DFT results

orthorhombic SrPdH$_{4}$ in Immm, no. 71 | DFT-PBEsol | mean electronic dielectric constant ε$_{∞}$: 5.864 | long-wavelength index of refraction (isotropic average): 2.421
tetragonal ordered Mg$_{0.4}$Hg$_{0.2}$Zn$_{0.4}$Se in I$\bar{4}$m2, no. 119 | DFT-PBEsol (remark: doubtful) | mean electronic dielectric constant ε$_{∞}$: 7.084 | long-wavelength index of refraction (isotropic average): 2.662
cubic Ca$_{4}$Ga$_{6}$O$_{13}$ in I$\bar{4}$3m, no. 217 | DFT-PBEsol | mean electronic dielectric constant ε$_{∞}$: 3.102 | long-wavelength index of refraction (isotropic average): 1.761 | birefringence Δn (n$_{e}$ − n$_{o}$): 0.000
BiPO4 in Cmcm | AM05 | mean electronic dielectric constant ε$_{∞}$: 4.200 | long-wavelength index of refraction (isotropic average): 2.049
tetragonal ordered SrSe$_{0.8}$Te$_{0.2}$ in I4/m, no. 87 | DFT-PBEsol | mean electronic dielectric constant ε$_{∞}$: 5.580 | long-wavelength index of refraction (isotropic average): 2.362 | birefringence Δn (n$_{e}$ − n$_{o}$): -0.001
monoclinic Mg$_{4}$ClF$_{7}$ in Pm, no. 6 | r2SCAN+D3(BJ) | mean electronic dielectric constant ε$_{∞}$: 1.982 | long-wavelength index of refraction (isotropic average): 1.408
triclinic ordered GeAl$_{0.5}$Ga$_{1.5}$O$_{4}$ in P1, no. 1 | DFT-PBEsol | mean electronic dielectric constant ε$_{∞}$: 3.751 | long-wavelength index of refraction (isotropic average): 1.937
15R-ZnS in R3m | EV93 | mean electronic dielectric constant ε$_{∞}$: 5.272 | long-wavelength index of refraction (isotropic average): 2.296 | birefringence Δn (n$_{e}$ − n$_{o}$): 0.018; vs lab value: ZnS (sphalerite, F-43m): electronic permittivity 5.2; ZnS (wurtzite, P63mc): size of the birefringence 0.02; ZnS (zincblende, F-43m): refractive index 2.26 (at 3000 nm)
orthorhombic Na$_{2}$LiZr$_{3}$Rh$_{3}$Sn$_{3}$ in Imm2, no. 44 | DFT-PBEsol | mean electronic dielectric constant ε$_{∞}$: 18.35 | long-wavelength index of refraction (isotropic average): 4.284
cubic Sr$_{2}$LuBiO$_{6}$ in Fm$\bar{3}$m, no. 225 | r2SCAN+D3(BJ) | mean electronic dielectric constant ε$_{∞}$: 4.233 | long-wavelength index of refraction (isotropic average): 2.057 | birefringence Δn (n$_{e}$ − n$_{o}$): 0.000
monoclinic GaSbO$_{4}$ in P2/c, no. 13 | AK13 | mean electronic dielectric constant ε$_{∞}$: 3.979 | long-wavelength index of refraction (isotropic average): 1.995
monoclinic MgZnSb$_{2}$O$_{7}$ in C2, no. 5 | DFT-r2SCAN | mean electronic dielectric constant ε$_{∞}$: 3.442 | long-wavelength index of refraction (isotropic average): 1.855
monoclinic ordered SrLaAgSe$_{1.5}$S$_{1.5}$ in Cm, no. 8 | r2SCAN+D3(BJ) | mean electronic dielectric constant ε$_{∞}$: 6.253 | long-wavelength index of refraction (isotropic average): 2.501
triclinic CdGaAlSTe$_{3}$ in P1, no. 1 | DFT-r2SCAN | mean electronic dielectric constant ε$_{∞}$: 7.068 | long-wavelength index of refraction (isotropic average): 2.659
Ca2ScTaO6 in Fm-3m | r2SCAN+D3(BJ)-ATM | mean electronic dielectric constant ε$_{∞}$: 4.303 | long-wavelength index of refraction (isotropic average): 2.074 | birefringence Δn (n$_{e}$ − n$_{o}$): 0.000
tetragonal LiCd$_{2}$AlO$_{4}$ in I$\bar{4}$2m, no. 121 | r2SCAN+D3(BJ)-ATM | mean electronic dielectric constant ε$_{∞}$: 3.678 | long-wavelength index of refraction (isotropic average): 1.918
Rb2HfBr4I2 in C2/m, +2.4% uniaxial strain along [010], other dimensions held | N12 | mean electronic dielectric constant ε$_{∞}$: 3.373 | long-wavelength index of refraction (isotropic average): 1.837
rhombohedral CsRb$_{2}$LaI$_{6}$ in R3, no. 146 | r2SCAN+D3(BJ) | mean electronic dielectric constant ε$_{∞}$: 2.801 | long-wavelength index of refraction (isotropic average): 1.673 | birefringence Δn (n$_{e}$ − n$_{o}$): 0.000
SiGe5P8 in Cc | DFT-r2SCAN (remark: doubtful) | mean electronic dielectric constant ε$_{∞}$: 13.63 | long-wavelength index of refraction (isotropic average): 3.692
ZrTiPt2Si2 in P-4m2, -1.6% biaxial strain in the (100) plane | DFT-PBEsol (remark: doubtful) | mean electronic dielectric constant ε$_{∞}$: 17.22 | long-wavelength index of refraction (isotropic average): 4.150
monoclinic Cu$_{3}$TaSe$_{2}$STe in Cm, no. 8 | r2SCAN+D3(BJ) | mean electronic dielectric constant ε$_{∞}$: 6.883 | long-wavelength index of refraction (isotropic average): 2.623
triclinic Lu$_{3}$InO$_{4}$F$_{4}$ in P1, no. 1 | DFT-PBEsol | mean electronic dielectric constant ε$_{∞}$: 3.488 | long-wavelength index of refraction (isotropic average): 1.868
PbB2ZrS6 in R-3 | DFT-PBEsol (remark: doubtful) | mean electronic dielectric constant ε$_{∞}$: 9.573 | long-wavelength index of refraction (isotropic average): 3.094
rhombohedral Lu$_{2}$C$_{3}$N$_{6}$ in R32, no. 155 | DFT-PBEsol | mean electronic dielectric constant ε$_{∞}$: 3.957 | long-wavelength index of refraction (isotropic average): 1.989 | birefringence Δn (n$_{e}$ − n$_{o}$): 0.652